Computed values

compound, symmetry, case, theory, remark, result
amorphous InGaZnO4 with 6.9 OH/nm², -, "MoO2Cl2 adsorbed on a full inhibitor layer of aniline (bound by aniline + OH* → C6H6N* + H2O; 4.3 per nm²), less one molecule per cell,, 1.16 nm² supercell", optB88-vdW//r²SCAN+rVV10, not checked against measurements; one patch of a glass that a learned potential made; the slab has a lower form, molecular adsorption energy (negative if bound) -1.09 eV
gaseous GeCl2(thf), -, name: dichloro(tetrahydrofuran)germanium, ωB97M-V//ωB97X-D3(BJ), -, Ge 4p share of the extra electron's orbital in the fragmented anion 85 %; Cl 3p share of the extra electron's orbital in the fragmented anion 12 %; root-mean-square radius of the extra electron's orbital in the fragmented anion 1.9 Å
gaseous GeFCl3, -, name: trichlorofluorogermane, CCSD(T)//ωB97X-D3(BJ), -, vertical ionization energy 12.38 eV
the gas-phase reaction AlMeCl2(NCMe) → AlMeCl2 + MeCN, -, NCMe: acetonitrile, a collision-limit estimate on PBE0-D3(BJ), not checked against measurements, log10 of an upper bound on the high-pressure rate constant in s⁻¹ (200 °C) 6.0; log10 of an upper bound on the high-pressure rate constant in s⁻¹ (300 °C) 7.9; log10 of an upper bound on the high-pressure rate constant in s⁻¹ (400 °C) 9.2
hydrogenated amorphous carbon (a-C:H) with 36% H (modelled as C96H54), -, one N2 molecule, r²SCAN on r²SCAN+rVV10 geometries, "not checked against measurements; the glass is a bond-switching model; for the intact gas, which may also react with the glass", "barrier to permeation (highest point of the easiest path through the glass, relative to the free gas, median over 5 cells) 2.13 eV; barrier to diffusion (highest point of the easiest path through the glass, relative to the lowest site, median over 5 cells) 1.74 eV"
"phosphosilicate glass (P/Si molar ratio 0.125, simulated as Si32P4O74)", -, "reaction P-O + H2 → P-H + H-O of one molecule with one P-O bond, at a representative 1.57 Å P–O bond, attacked P coordinated by 4 O, leaving O by 1 P and 1 Si, P–O–Si angle 153°", r²SCAN+rVV10, this method missed its lab check on reaction energies; the glass is a bond-switching model, "reaction energy (from the free gas and the empty glass, negative if favourable) 0.38 eV"
bare Co(0001) vs. a-SiO2 (4.1 OH/nm²), -, "initial uptake of tricarbonyl(trimethylenemethane)ruthenium with no inhibitor, at 10 Pa precursor", transition-state theory on rev-vdW-DF2//r²SCAN+rVV10 (no better than guessing on published processes), "this method missed its lab check on sticking probabilities; first steps on ideal surfaces, not a film's selectivity; one patch of a glass that a learned potential made; the limits are for a further step that takes 1 s or no time; the reference surface relaxed to a lower form; the slab has a lower form; this approach missed its lab check on selectivity; uptake on Co(0001) may be too high", lower limit of log10 of the uptake rate on Co(0001) over that on SiO2 (250 °C) 7.9; lower limit of log10 of the uptake rate on Co(0001) over that on SiO2 (350 °C) 7.5; upper limit of log10 of the uptake rate on Co(0001) over that on SiO2 (250 °C) 10.3; upper limit of log10 of the uptake rate on Co(0001) over that on SiO2 (350 °C) 11.6
GaAs, -, "As-site Se, charge +1, defect conc. 1E20 cm-3, w/o free-carrier scattering", PBEsol (partly with r²SCAN force constants) + T-matrix and Boltzmann transport, the same calculation in r2SCAN missed its lab check on dopants that give free carriers; the defect's scattering is probably a little low, lattice thermal conductivity at 200 K 51.3 W/(m K); lattice thermal conductivity at 400 K 23.8 W/(m K); lattice thermal conductivity at 600 K 15.0 W/(m K)
low quartz (SiO2), -, "H-Ge pair (H(i)–Ge(Si)), charge 0, spin 1/2, about C1 symmetry, nucleus: O with 2 Si at 1.61 to 1.62 Å, 2.79 Å from the atom with the most spin", r²SCAN on HSE06 geometries, this charge is never the stable one; in a test radical the isotropic part was over 25% off the all-electron value, isotropic ¹⁷O hyperfine coupling a -69.0 MHz; axial ¹⁷O hyperfine coupling b (A∥ = a + 2b) -9.86 MHz
bare W(110) versus amorphous HfO2 with 6.7 OH per nm², -, "initial uptake of MoO2Cl2 after the inhibitor 3-hexyne (100 Pa; a layer with a one-molecule gap in each cell wherever it stays), precursor at 10 Pa", transition-state theory on r²SCAN+rVV10 (no better than guessing on published processes), "this method missed its lab check on sticking probabilities; first steps on ideal surfaces, not a film's selectivity; one patch of a glass that a learned potential made; this approach missed its lab check on selectivity; uptake on W(110) may be too high", log10 of the uptake rate on W(110) over that on HfO2 (250 °C) 0.0; log10 of the uptake rate on W(110) over that on HfO2 (400 °C) 0.0; log10 of the uptake rate on W(110) over that on HfO2 (550 °C) 0.0
"hydroxylated monoclinic ZrO2(-111), with 4.5 bridging OH per nm²", -, "H2O adsorbed on a full inhibitor layer of acetic acid (bound by AcOH + OH* → C2H3O2* + H2O; 4.5 per nm²), 1.33 nm² cell", transition-state theory on rev-vdW-DF2//r²SCAN+rVV10, r2SCAN+rVV10 missed its lab check on layers' densities and losses, Arrhenius activation energy of molecular desorption (250 °C) 0.97 eV; log10 of the rate constant of molecular desorption in s⁻¹ (150 °C) 4.8; log10 of the rate constant of molecular desorption in s⁻¹ (250 °C) 7.1; log10 of the rate constant of molecular desorption in s⁻¹ (350 °C) 8.5; log10 of the rate constant of molecular desorption in s⁻¹ (450 °C) 9.6
"AlN (wurtzite), Gd content 8.33% of cation sites", -, "(0001) film, -1% biaxial strain, one Al44Gd4N48 SQS, single-domain", GGA-PBEsol, not checked against measurements, elastic constant C11 343 GPa; elastic constant C12 147 GPa; elastic constant C13 117 GPa; elastic constant C33 329 GPa; elastic constant C44 93 GPa
gas-phase protolysis MoOCl4 + CH3CH(CH3)OH → MoO(CH3CH(CH3)O)Cl3 + HCl, -, -, PBE0-D3(BJ)//ωB97X-D3(BJ), the same calculation in ωB97M-V missed its lab check on activation energies, "activation enthalpy at 298 K (from separated reactants, singlet path) -9.2 kJ/mol"
alpha-Al2O3, R-3c, "Mg on Al's site next to a vacancy of O, charge -1", r²SCAN, the vacancy's electrons may be shared out unevenly, Bader charge of O (one atom 3.4 Å from the defect's centre) -1.70 e
S substituting for Al at the Σ7 (321)[-111] symmetric tilt grain boundary in CsCl-type NiAl, -, "substituting for Al 0.6 Å from the boundary plane, one solute atom per 0.92 nm²", r²SCAN, not checked against measurements, segregation energy from a substitutional site in bulk NiAl (negative if bound) -1.24 eV
gas-phase dissociative ionization e⁻ + Rh(acac)(C2H4)2 → Rh(acac)(C2H4) + C2H4⁺ + 2 e⁻, -, acac: acetylacetonato, B2GP-PLYP-D3(BJ)//ωB97X-D3(BJ), not checked against measurements, thermochemical threshold energy at 0 K 12.25 eV